{"formula": "In2AsSb", "sg": "P3m1", "case": "at 3 GPa", "xc": "PBEsol", "lowest optical phonon at the zone centre (negative if imaginary) [cm⁻¹]": 24.53}
{"formula": "WMoSe4", "case": "ultrathin sheet, -2% biaxial strain in its plane", "xc": "HSE06", "calculated smallest direct gap [eV]": 2.057}
{"formula": "Sr3Co2O5Cl2", "sg": "#139", "xc": "PBEsol", "remark": "doubtful", "net magnetic moment [μB per atom]": 0.25}
{"formula": "SnGeS4", "case": "ultrathin sheet", "xc": "PBE", "ionization potential [eV]": 6.57}
{"formula": "YScInN3", "sg": "#107", "case": "+1% biaxial strain in the (100) plane", "xc": "r2SCAN", "volume [Å³ per atom]": 13.2}
{"formula": "SnGe2Se3", "sg": "C2/m", "case": "+2.25% biaxial strain in the (010) plane, other dimensions held", "xc": "MACE-MPA-0 (machine-learned potential)", "energy relative to the unstrained cell [meV/atom]": 8.927, "mean in-plane stress, positive in tension [GPa]": 2.266}
{"formula": "GeTi3O8", "sg": "#65", "xc": "PBE", "volume [Å³ per atom]": 10.5}
{"formula": "CdZn2Se3", "sg": "#9", "xc": "PET-MAD-S 1.6 (machine-learned potential)", "energy relative to the Imm2 order [meV/atom]": -0.066}
{"formula": "ReAg2Cl6", "sg": "R-3", "case": "-0.8% biaxial strain in the (0001) plane", "xc": "rev-vdW-DF2", "strain normal to the (0001) plane [%]": 0.680}
{"formula": "LiAlH4", "sg": "P-43m", "case": "-0.75% biaxial strain in the (110) plane", "xc": "PBEsol", "lowest optical phonon at the zone centre (negative if imaginary) [cm⁻¹]": 238.3, "mean electronic relative permittivity": 3.400}
{"formula": "B2 NiGa", "sg": "Pm-3m", "case": "-3% biaxial strain in the (110) plane", "xc": "PBEsol", "remark": "without LO-TO splitting", "highest zone-center phonon frequency [cm⁻¹]": 270}
{"formula": "Ga2InB3N6", "sg": "#146", "case": "at 3 GPa", "xc": "rev-vdW-DF2", "volume [Å³ per atom]": 11.0}
{"formula": "AuBiTe2", "sg": "P3m1", "xc": "PBEsol", "density of states within about 0.2 eV of the Fermi level [states/eV per atom]": 0.295, "mean Fermi velocity [10⁵ m/s]": 4.578}
{"formula": "YGaAl2N4", "sg": "P-42m", "xc": "GW (G0W0 from PBE)", "calculated smallest direct gap [eV]": 3.715}
{"formula": "polarite (BiPd)", "case": "+0.8% biaxial strain in the (100) plane", "xc": "PBEsol", "longest distance from Bi to its first shell of neighbours [Å]": 3.339, "strain normal to the (100) plane [%]": -1.156}
{"formula": "Ca3GeS", "sg": "#62", "xc": "PBEsol", "mean electron effective mass [electron masses]": 1.04}